Simulation summary

Task: estimate the r2SCAN result for monoclinic manganese rhodium boride MnRhB2 [P21/c].
Answer: net spin moment 0.7 μB/atom

Task: estimate the r²SCAN+rVV10 result for Na6BiS2 [P-3m1] (remark: the magnetic order is undecided).
Answer: net spin moment 0.0 μB/atom

Task: estimate the r2SCAN result for trigonal niobium aluminum carbide Nb2Al2C [P-3m1].
Answer: net spin moment 0.0 μB/atom

Task: estimate the r2SCAN result for rhombohedral intermetallic Li2Ni2Ga2Al [R-3m].
Answer: net spin moment 0.0 μB/atom

Q: What does r2SCAN give for Ti4C3As2 [R-3m]?
A: The net spin moment is 0.0 μB/atom.

Task: estimate the r2SCAN result for monoclinic ordered Cs2Ba0.5Sr0.5ThO4 [C2/m].
Answer: net spin moment 0.0 μB/atom

Q: What does r2SCAN give for orthorhombic sodium gold arsenide Na2AuAs [Cmcm]?
A: The net spin moment is 0.0 μB/atom.

Q: What does r²SCAN+rVV10 give for trigonal In19P15Te6 [P31m]?
A: The net spin moment is 0.0 μB/atom.